When WZr3N6 (space group Ia-3) is calculated with r2SCAN, the calculated E_gap is 1.28 eV.